Simulation summary

With SOGGA, we obtain for TaPt3Se6Te2 (space group P3m1) a DOS within ~0.4 eV of EF of 0.439 states/eV per atom.